DFT results

Rb2PdSnTe4 (I4/mcm) (temperature: 300) was studied in r²SCAN+rVV10, where its r2SCAN BTE lattice thermal conductivity along c at room temperature equals 1.43 W/m-K.

Within r²SCAN+rVV10, CdBe4Te5 (I-4m2) (temperature: 300) is found to have a r2SCAN BTE lattice thermal conductivity along c at room temperature of 5.25 W/m-K.

oldhamite (CaS) (temperature: 300) was studied in r²SCAN, where its r2SCAN BTE lattice thermal conductivity along c at room temperature equals 27.10 W/m-K.

RbTlGa2Te3 (C2/m) (temperature: 300) was studied in r²SCAN+rVV10, where its r2SCAN BTE lattice thermal conductivity along c at room temperature equals 0.80 W/m-K.

CsScBr4 (P21/c) (temperature: 300) was studied in r²SCAN, where its r2SCAN BTE lattice thermal conductivity along c at room temperature equals 0.17 W/m-K.

Cs2Rb3SnP3 (P21/c) (temperature: 300) was studied in r²SCAN+rVV10, where its r2SCAN BTE lattice thermal conductivity along c at room temperature equals 0.38 W/m-K.

Within r²SCAN+rVV10, ZnBeSe2 (I-42d) (temperature: 300) is found to have a r2SCAN BTE lattice thermal conductivity along c at room temperature of 18.18 W/m-K.

IrAsTe (P213) (temperature: 300) was studied in r²SCAN+rVV10, where its r2SCAN BTE lattice thermal conductivity along c at room temperature equals 21.89 W/m-K.

Cs2ZnSn (Cmcm) (temperature: 300) was studied in r²SCAN, where its r2SCAN BTE lattice thermal conductivity along c at room temperature equals 0.57 W/m-K.

Within r²SCAN, Lu3YC3 (R3c) (temperature: 300) is found to have a r2SCAN BTE lattice thermal conductivity along c at room temperature of 5.05 W/m-K.

BeGeN2 (Pmc21) (temperature: 300) was studied in r²SCAN, where its r2SCAN BTE lattice thermal conductivity along c at room temperature equals 68.38 W/m-K.

Within r²SCAN+rVV10, CuCdSnGeSiAs5 (P1) (temperature: 300) is found to have a r2SCAN BTE lattice thermal conductivity along c at room temperature of 7.56 W/m-K.